We ran HSE06+D3 on C18H4Cl4N4S4 in P-1 (at a pressure of 1 GPa) and found that its theoretical band gap is 1.86 eV.